Simulation summary

When triclinic C3H7PO2 in P-1, no. 2 (at 1 GPa) is calculated with r²SCAN+D3(BJ) (remark: doubtful), the m_e* is 4.52 m_0.

We ran DFT (PBEsol) on hexagonal palladium sulfide in P6_3/mmc, no. 194 (biaxially strained by +2% in the (0001) plane, cell otherwise fixed) (remark: doubtful) and found that its average v_F is 3.594 10⁵ m/s.

When trigonal Pt2S3Se3Ta in P3m1, no. 156 is calculated with rev-vdW-DF2, the DOS within ~0.2 eV of E_F is 0.274 states/eV per atom.

When monoclinic Fe4NiPt3 in C2/m, no. 12 is calculated with r2SCAN meta-GGA, the DOS within ~0.2 eV of E_F is 0.571 states/eV per atom, the degree of spin polarisation around E_F is -57.67 % and the largest atomic spin magnetic moment is 3.264 Bohr magnetons.